First-principles data

When neutral lithium in an interstitial position (Li_i) in NiUBa2O6 in Fm-3m, #225 (40-atom cell, μi = μi(pure element)) is calculated with r²SCAN, the formation energy is 0.18 eV. When a neutral titanium vacancy defect (Vac_Ti) (14-fold site) in Pd4MnTi3 in P4/mmm, #123 (32-atom cell, μi = μi(pure element)) is calculated with SevenNet-0 (machine-learned potential), the formation energy is 2.84 eV. When a neutral fluorine vacancy defect (Vac_F) in PbBaF6 in R-3m, #166 (24-atom cell, μi = μi(pure element)) is calculated with PBEsol+D3 (remark: doubtful: it includes the strain energy of another functional's geometry), the formation energy is 2.72 eV. We ran GGA-PBEsol on a neutral holmium vacancy defect (Vac_Ho) in Cu2HoSi2 in I4/mmm, #139 (25-atom cell, μi = μi(pure element)) and found that its formation energy is 4.52 eV. When a neutral S vacancy (site 3 of 7) in Cd7HgS7Se in R3m (48-atom cell, from the pure elements) is calculated with r2SCAN+SOC (remark: doubtful: it includes the strain energy of another functional's geometry), the formation energy is 3.04 eV. When neutral tungsten on the selenium site (W_Se) (site 1 of 2) in W4NbS8Se2 in Cm, #8 (30-atom cell, μi = μi(pure element)) is calculated with r²SCAN (remark: doubtful: it includes the strain energy of another functional's geometry), the formation energy is 5.21 eV. When a neutral Cd interstitial in MgCd2SeTe2 in C2 (24-atom cell, from the pure elements) is calculated with PET-OMAD-S (machine-learned potential), the formation energy is 1.03 eV. We ran HSE on a neutral oxygen vacancy defect (Vac_O) in Be2FrBO3F2 in R32, #155 (36-atom cell, μi = μi(pure element)) (remark: doubtful: it includes the strain energy of another functional's geometry) and found that its formation energy is 7.21 eV. When neutral sulfur on the molybdenum site (S_Mo) (site 2 of 3) in ordered MoS0.5Te1.5 in P-6m2, #187 (36-atom cell, μi = μi(pure element)) is calculated with rVV10, the formation energy is 3.26 eV. We ran PET-OMat-S (machine-learned potential) on a neutral cadmium vacancy defect (Vac_Cd) (site 2 of 2) in Zn3Cd2MgO6 in Pm, #6 (24-atom cell, μi = μi(pure element)) and found that its formation energy is 4.46 eV. When neutral platinum on the iron site (Pt_Fe) (next to 12 Fe and 2 Pt) in PtFe8 in I4/mmm, #139 (27-atom supercell, Fe-rich conditions) is calculated with GGA-PBEsol, the formation energy is 0.27 eV. When neutral tin on the cobalt site (Sn_Co) in SnCoLa5 in P4/mmm, #123 (28-atom cell, μi = μi(pure element)) is calculated with MACE-MPA-0 (machine-learned potential), the formation energy is -0.94 eV. When a neutral tin vacancy defect (Vac_Sn) in SnAu4Mg2 in C2/m, #12 (42-atom cell, μi = μi(pure element)) is calculated with GGA-PBEsol (remark: doubtful), the formation energy is 0.65 eV. We ran HSE on a neutral N vacancy (6-fold site) in Mg3TiTa3N8 in R-3m (30-atom cell, from the pure elements) (remark: doubtful: it includes the strain energy of another functional's geometry) and found that its formation energy is 3.68 eV. When a neutral ruthenium vacancy defect (Vac_Ru) (site 1 of 5) in Pt7Ru5 in Cm, #8 (36-atom supercell, Pt-rich conditions) is calculated with r²SCAN, the formation energy is 0.90 eV. When neutral nickel on the germanium site (Ni_Ge) in Ni2SrGe in P63/mmc, #194 (32-atom cell, μi = μi(pure element)) is calculated with LDA (remark: doubtful: it includes the strain energy of another functional's geometry), the formation energy is 1.78 eV. When a neutral carbon vacancy defect (Vac_C) in HfCrCN in Cm, #8 (32-atom cell, μi = μi(pure element)) is calculated with GGA-PBEsol (remark: doubtful), the formation energy is 0.94 eV. When a neutral gallium vacancy defect (Vac_Ga) (site 3 of 5) in Ga5InSb6 in P3m1, #156 (48-atom cell, μi = μi(pure element)) is calculated with r2SCAN+D3(BJ)-ATM+SOC (remark: doubtful: it includes the strain energy of another functional's geometry), the formation energy is 2.29 eV. We ran LDA on neutral antimony on the zirconium site (Sb_Zr) (17-fold site) in Zr5Sb3P in P63/mcm, #193 (36-atom cell, μi = μi(pure element)) (remark: doubtful: it includes the strain energy of another functional's geometry) and found that its formation energy is 3.47 eV. We ran GGA-PBEsol on a neutral fluorine vacancy defect (Vac_F) in AlBaBO3F2 in P63/m, #176 (48-atom cell, μi = μi(pure element)) and found that its formation energy is 6.43 eV. We ran r²SCAN on a neutral sulfur vacancy defect (Vac_S) (next to 4 Ni) in AgNi6S8 in R-3, #148 (30-atom cell, μi = μi(pure element)) and found that its formation energy is 0.86 eV. We ran SCAN+rVV10 on neutral magnesium on the rhodium site (Mg_Rh) in Zn2Rh3MgO8 in R-3m, #166 (28-atom cell, μi = μi(pure element)) (remark: doubtful: it includes the strain energy of another functional's geometry) and found that its formation energy is -3.33 eV. When a neutral niobium vacancy defect (Vac_Nb) (site 3 of 3) in ordered Ta0.125Nb0.875 in I4/mmm, #139 (32-atom supercell, Ta-rich conditions) is calculated with SevenNet-0 (machine-learned potential), the formation energy is 2.67 eV. We ran GGA-PBEsol on a neutral silicon vacancy defect (Vac_Si) (next to 4 C) in Si2C in I-4m2, #119 (54-atom supercell, Si-rich conditions) and found that its formation energy is 3.25 eV. When a neutral hafnium vacancy defect (Vac_Hf) (12-fold site) in Ni4Hf3Si4 in Immm, #71 (33-atom cell, μi = μi(pure element)) is calculated with PET-OMat-S (machine-learned potential), the formation energy is 3.68 eV. We ran MACE-MPA-0 (machine-learned potential) on neutral iron on the aluminum site (Fe_Al) in AlFeSi in I4mm, #107 (27-atom cell, μi = μi(pure element)) and found that its formation energy is 0.56 eV. When a neutral zinc vacancy defect (Vac_Zn) (site 1 of 4) in ordered Hf0.25Zr0.75Zn2 in P3m1, #156 (36-atom cell, μi = μi(pure element)) is calculated with GGA-PBEsol, the formation energy is 2.15 eV. We ran PET-OMat-S (machine-learned potential) on a neutral Ne interstitial in K3YCl6 in R-3 (30-atom cell, from the pure elements) (remark: doubtful: the cell, or its vacuum, may be too small for this result) and found that its formation energy is 0.54 eV. When neutral titanium on the zinc site (Ti_Zn) in Zn2Rh5Ti in I4/mmm, #139 (32-atom cell, μi = μi(pure element)) is calculated with SOGGA (remark: doubtful: it includes the strain energy of another functional's geometry), the formation energy is -1.17 eV. When a neutral W vacancy (site 3 of 6) in TaNbW14 in Cmmm (32-atom cell, from the pure elements) is calculated with r2SCAN+SOC (remark: doubtful: it includes the strain energy of another functional's geometry), the formation energy is 3.82 eV. We ran r²SCAN on a neutral fluorine vacancy defect (Vac_F) in CuSrNaF6 in P312, #149 (27-atom cell, μi = μi(pure element)) and found that its formation energy is 2.54 eV. When a neutral oxygen vacancy defect (Vac_O) (5-fold site) in NbCrSr2O6 in C2/m, #12 (30-atom cell, μi = μi(pure element)) is calculated with r²SCAN (remark: not the ground state), the formation energy is 5.97 eV.